## C15 Co2Zr (Fd-3m, #227), +0.8% uniaxial strain along [001]
PBEsol results
300 K lattice-scattering resistivity in the basal plane: 43.08 uOhm cm
phonon resistivity ρ_ph parallel to c at T = 300 K: 42.27 uOhm cm
electron-phonon coupling parameter: 0.521
300 K electron mean free path: 2.195 nm

## 312 MAX phase Ti3C2Ge
r2SCAN results
300 K lattice-scattering resistivity in the basal plane: 15.28 uOhm cm
phonon resistivity ρ_ph parallel to c at T = 300 K: 21.47 uOhm cm
electron-phonon coupling parameter: 0.277
300 K electron mean free path: 9.872 nm
expt.: resistivity = 28.6 μΩ cm (ceramic), resistivity = 28 μΩ cm (312 MAX phase, 300 K)

## AgNiIrBa (R3m, #160)
r2SCAN results
300 K lattice-scattering resistivity in the basal plane: 16.75 uOhm cm
phonon resistivity ρ_ph parallel to c at T = 300 K: 32.17 uOhm cm
electron-phonon coupling parameter: 0.145
300 K electron mean free path: 20.26 nm

## SnTiHf (I4mm, #107)
r2SCAN results
300 K lattice-scattering resistivity in the basal plane: 82.01 uOhm cm
phonon resistivity ρ_ph parallel to c at T = 300 K: 42.19 uOhm cm
electron-phonon coupling parameter: 0.333
300 K electron mean free path: 6.459 nm

## Sc2Y2Si2N (I4/mmm, #139), on the lattice of Y2Sc2Ge2N
PBEsol results
300 K lattice-scattering resistivity in the basal plane: 75.48 uOhm cm
phonon resistivity ρ_ph parallel to c at T = 300 K: 92.70 uOhm cm
electron-phonon coupling parameter: 0.420
300 K electron mean free path: 2.743 nm

## HfY2LaO (P4/mmm, #123)
r2SCAN results
300 K lattice-scattering resistivity in the basal plane: 76.94 uOhm cm
phonon resistivity ρ_ph parallel to c at T = 300 K: 54.43 uOhm cm
electron-phonon coupling parameter: 0.761
300 K electron mean free path: 2.481 nm

## CuZnV3 (I4mm, #107)
r2SCAN results
300 K lattice-scattering resistivity in the basal plane: 41.60 uOhm cm
phonon resistivity ρ_ph parallel to c at T = 300 K: 80.27 uOhm cm
electron-phonon coupling parameter: 0.534
300 K electron mean free path: 2.846 nm

## Al2ZnPtLa (I4mm, #107), on the lattice of SrPtZnAl2
r2SCAN results
300 K lattice-scattering resistivity in the basal plane: 20.36 uOhm cm
phonon resistivity ρ_ph parallel to c at T = 300 K: 36.23 uOhm cm
electron-phonon coupling parameter: 0.459
300 K electron mean free path: 6.316 nm

## PdMoHf2 (P4/mmm, #123)
r2SCAN results
300 K lattice-scattering resistivity in the basal plane: 15.46 uOhm cm
phonon resistivity ρ_ph parallel to c at T = 300 K: 20.57 uOhm cm
electron-phonon coupling parameter: 0.376
300 K electron mean free path: 8.510 nm

## Ta2SiP3 (P-4m2, #115), on the lattice of Hf2SiP3
r2SCAN results
300 K lattice-scattering resistivity in the basal plane: 33.81 uOhm cm
phonon resistivity ρ_ph parallel to c at T = 300 K: 143.3 uOhm cm
electron-phonon coupling parameter: 0.442
300 K electron mean free path: 5.440 nm

## HfCuP2 (P4/nmm, #129)
r2SCAN results
300 K lattice-scattering resistivity in the basal plane: 19.06 uOhm cm
phonon resistivity ρ_ph parallel to c at T = 300 K: 68.89 uOhm cm
electron-phonon coupling parameter: 0.536
300 K electron mean free path: 6.096 nm

## Al8RhTi2 (P4/mmm, #123)
r2SCAN results
300 K lattice-scattering resistivity in the basal plane: 17.15 uOhm cm
phonon resistivity ρ_ph parallel to c at T = 300 K: 34.03 uOhm cm
electron-phonon coupling parameter: 0.361
300 K electron mean free path: 9.107 nm